With DFT (r2SCAN), we obtain for ditantalum nitride (P-31m, #162) a width of the spectral range with hyperbolic behavior of 0.00 eV, a C* (CIE L*C*h) of 4, a CIELAB L* of 77, a color coordinate a* of -1, a CIE b* of 4 and a smallest eigenvalue of the plasma frequency tensor of 3.28 eV. Calculations on Y3Si2C2 (Cmmm, #65) with r2SCAN+rVV10 yield a width of the spectral range with hyperbolic behavior of 0.00 eV, a C* (CIE L*C*h) of 3, a CIELAB L* of 70, a color coordinate a* of 0.00, a CIE b* of 3 and a smallest eigenvalue of the plasma frequency tensor of 2.10 eV.